DFT results

| Compound | Space group | Case | Functional | Remark | net magnetic moment μ [μB/atom] |
|---|---|---|---|---|---|
| NbVF6 | I4/mmm | - | PBEsol+SOC | - | 0.0 |
| CoCuAl2 | Fm-3m | on the lattice of IrCuAl2 | SCAN | doubtful | 0.3 |